Computed values

## Int2 (Ga(OH)<sub>2</sub>(H<sub>2</sub>O)-PH<sub>2</sub> + HF, Ga–P cleavage, GaP cluster model, aq.), 3 further explicit waters, etchant at 1 mol/L, a path on which the metal first binds the new group; at this point: with the bond whole and a new group other than water on the metal
B3LYP-D4/C-PCM results
Ga-P distance (bond to the leaving group): 2.688 Å
Ga-F distance (new bond): 1.864 Å
angle between the new bond and the bond to the leaving group: 81 degrees

## reaction 13/15 Al3Ta(s) + TaCl5(g) → 5/3 AlCl3(s) + 14/15 Ta2Al(s)
rev-vdW-DF2 results
remark: this method missed its lab check, putting depositions too far uphill
electronic reaction energy: -2.71 eV
reaction free energy with each gas at 1 bar (200 °C): -1.59 eV
reaction free energy with each gas at 1 bar (300 °C): -1.38 eV
reaction free energy with each gas at 1 bar (400 °C): -1.16 eV

## SiC (F-43m), in tension along [100], other stresses relaxed
HSE06 on r2SCAN geometries results
remark: on a coarse k-mesh that may miss the band edges
band gap (at r2SCAN's highest stress): 0.14 eV

## amorphous InGaZnO<sub>4</sub> cooled from the melt at 3 K/ps, Ga atom (bonded to 4 O; 2.10 Å from the defect) at an O vacancy holding one H (charge +1; as H on metal; the missing O was bonded to 1 In, 1 Ga and 1 Zn; nearest metals In at 1.7 Å, Ga at 2.1 Å, Zn at 2.2 Å, Zn at 2.8 Å and Ga at 3.0 Å)
r²SCAN results
remark: not checked against measurements; a learned potential made the glass; without the cell's charged background, about 0.2 eV higher per unit of positive charge; with the core hole its sign may differ
initial-state Ga 1s binding-energy shift (relative to its element's mean in the defect-free film): 0.00 eV
initial-state Ga 1s binding-energy shift (relative to the same atom without the defect): -0.20 eV

## gaseous GeBrI2, name: bromodiiodogermyl radical
CCSD(T)//ωB97X-D3(BJ) results
remark: not checked against measurements; probably a little low, as the bonds to iodine come out too short
vertical electron affinity: 3.01 eV
anion vertical detachment energy: 4.13 eV

## IrO<sub>2</sub> (#136), F in an interstitial position (F<sub>i</sub>), p(HF) = p(H<sub>2</sub>) = 1 bar, assuming no compound formation
r²SCAN results
remark: not checked against measurements
log10 of the solubility in F atoms per host atom (100 °C): -67.7
log10 of the solubility in F atoms per host atom (400 °C): -39.7
log10 of the solubility in F atoms per host atom (800 °C): -26.6

## amorphous In2O3, O atom (bonded to 4 In at 2.11 to 2.23 Å), defect-free, quenched sample 1
HSE06 on r2SCAN geometries results
remark: such values missed their lab check; a learned potential made the glass; the sign means little, as η is near 1
quadrupole coupling C_Q of ¹⁷O: -2.20 MHz

## amorphous mixed oxide of indium, gallium and zinc in the atomic proportions 2:1:2, Zn atom (bonded to 4 O; 3.62 Å from the defect) at an O vacancy holding one H (charge -1; as H on metal; the missing O was bonded to 2 In and 2 Zn; nearest metals Zn at 2.0 Å, In at 2.1 Å, In at 2.3 Å, Zn at 2.4 Å and Ga at 2.7 Å)
HSE06 on r2SCAN geometries results
remark: such values missed their lab check; a learned potential made the glass; it may ionize in a larger cell; metals trap two of the electrons, and in HSE06 such forms are almost never as stable as charge +1; the sign means little, as η is near 1
quadrupole coupling C_Q of ⁶⁷Zn: 29.4 MHz

## GaP, O–Zn complex (O<sub>P</sub>–Zn<sub>Ga</sub>), charge 0, C3v symmetry, local vibrational mode: the highest of 2, 2-fold degenerate
HSE06 at r2SCAN's lattice results
remark: may lie within the host's longitudinal optical band
harmonic wavenumber (64-site cell, one k-point): 427 cm-1

## BN (#216), H substituting for N (H<sub>N</sub>), charge state -2, off-site H (interstitial–vacancy-like), free-carrier scattering neglected, defect concentration 1×10²⁰ cm⁻³, 300 K, RTA
HSE06 (partly with r2SCAN force constants) + T-matrix and Boltzmann transport results
remark: the same calculation in r2SCAN missed its lab check on dopants that give free carriers; the defect's scattering is probably a little low; from a small supercell, whose images affect the defect strongly
phonon frequency (below which 50% of the heat is carried): 6.4 THz
phonon mean free path (below which 50% of the heat is carried): 390 nm

## adsorbate-free Rh (111) facet, Sn atom (in C6H18N3Sn; bonded to 3 N, and to Rh of the surface) of reacted Sn(NMe2)4 (split into C6H18N3Sn (on Rh) and C2H6N (on Rh)), adsorbed at an areal density of 1.01/nm²
RPBE ΔSCF on r2SCAN+rVV10 geometries results
remark: not checked against measurements; other products may be lower
core-level Sn 3d5/2 binding-energy shift (relative to Sn bonded to 4 N in gaseous Sn(NMe2)4, after adding the adsorbate-free surface's work function): -0.79 eV

## C<sub>2</sub>H<sub>6</sub>_ad → 2 CH<sub>3</sub>_ad on Ru(10-15)
harmonic transition-state theory on r2SCAN+rVV10//rev-vdW-DF2 results
remark: the same calculation in rev-vdW-DF2 missed its lab check on barriers
log10 of the forward rate constant in s⁻¹ (200 °C): -2.4
log10 of the forward rate constant in s⁻¹ (300 °C): 0.2
log10 of the forward rate constant in s⁻¹ (400 °C): 2.1
log10 of the backward rate constant in s⁻¹ (300 °C, per site at unit coverages): -6.3
log10 of the reaction probability per collision from the gas (300 °C): -8.8

## gas-phase ion-pair formation e⁻ + InH2(OMe) → InH(OMe)⁺ + H⁻ + e⁻
PBE0-D3(BJ)//ωB97X-D3(BJ) results
remark: not checked against measurements
thermochemical threshold energy at 0 K: 9.23 eV

## pseudomorphic Ru on Re(0001), 3 monolayers
r2SCAN+rVV10 results
work function: 5.08 eV
shortest distance from the first layer to substrate Re: 2.67 Å
Bader charge per atom of the first layer: -0.10 e
magnitude of the top layer's Hirshfeld spin moment per atom: 0.00 μB
top layer's d-band centre relative to the Fermi level: -1.56 eV

## the second intermediate in the aqueous cleavage of the In-O bond of In(OH)2(H2O)-OGa(OH)2(H2O) (a cluster model of an oxide of In, Ga, Zn or Sn, such as IGZO or ITO) by oxalic acid, 3 further explicit waters, etchant at 1 mol/L, a path on which the metal first binds the new group; at this point: with the bond whole and a new group other than water on the metal
B3LYP-D4/C-PCM results
In-O distance (bond to the leaving group): 2.208 Å

## wz-ZnO, (0001)-oriented film, +1% biaxial strain
LDA results
remark: the same calculation in HSE06 missed its lab check
calculated band gap: 0.82 eV

## α-Al<sub>2</sub>O<sub>3</sub> (#167), Cd substituting for Al (Cd<sub>Al</sub>), q = -1, defect density 1×10²⁰ cm⁻³, without phonon-carrier scattering, orientational average
r2SCAN + T-matrix and Boltzmann transport results
remark: this method missed its lab check on dopants that give free carriers; the defect's scattering is probably a little low; may not be converged in the phonon mesh
lattice thermal conductivity at 200 K: 44.5 W/(m K)
lattice thermal conductivity at 400 K: 21.0 W/(m K)
lattice thermal conductivity at 600 K: 14.4 W/(m K)

## NbO(OH)3(H2O)2 + C4H6O6 = Nb(C4H4O6)(OH)3(H2O) + 2 H2O (aqueous), ligand, in any protonation state: L-tartrate
PBE0-D3(BJ)/SMD//B3LYP-D4 with no outer waters results
remark: not checked against measurements, and ωB97M-V/SMD's mean absolute error on binding constants is 8.1 log units
log10 of the equilibrium constant at 25 °C: 7.7

## phosphosilicate glass with one P to eight Si
r2SCAN+rVV10 results
remark: the glass is a bond-switching model
density: 2.31 g/cm³

## gas-phase dissociative electron attachment e⁻ + Zn(NEtMe) → Zn + NEtMe⁻
ωB97M-V//ωB97X-D3(BJ) results
remark: not checked against measurements
thermochemical threshold energy at 0 K: -0.22 eV

## adsorbate-free Mo (110) facet, S atom (bonded to 4 Mo of the surface) of reacted SF6 (split into S (on Mo) and 6 × F (on Mo)), adsorbed at an areal density of 0.89/nm²
RPBE ΔSCF on r2SCAN+rVV10 geometries results
remark: its lab check passed, but had no case like this; other products may be lower
core-level S 2p3/2 binding energy (from the Fermi level, calibrated to one measured line): 161.63 eV

## 8-formula-unit SrTiO<sub>3</sub> perovskite supercell with 4 Y substituted for Sr and 4 Al for Ti, SQS, no configurational averaging, zero stress, space group: P1, pseudocubic axes: a ≤ b ≤ c
r2SCAN+rVV10 results
remark: not checked against measurements
lattice constant a: 3.781 Å
lattice constant b: 3.791 Å
lattice constant c: 3.803 Å
volume per formula unit: 54.51 Å³
mean bond angle at the anions that join octahedra: 159.4 degrees
largest deviation of a cell angle from 90°: 0.4 degrees

## C2H5 adsorbed on bare Cu(111), coverage 1.14 per nm², intact
r2SCAN+rVV10 results
shortest bond from adsorbate C to surface Cu: 2.19 Å
largest change in C-C bond length on adsorption: 0.057 Å
largest change in C-H bond length on adsorption: 0.027 Å

## gaseous Ga(tBu)3⁺, doublet, cation of: tris(tert-butyl)gallium
ωB97X-D3(BJ) results
shortest Ga-C distance (center to ligand): 1.984 Å
longest Ga-C distance (center to ligand): 2.364 Å
smallest C-Ga-C angle: 110 degrees
largest C-Ga-C angle: 140 degrees